{"formula": "In3GaAlAs5", "sg": "R3m", "xc": "PBEsol", "B0 [GPa]": 60}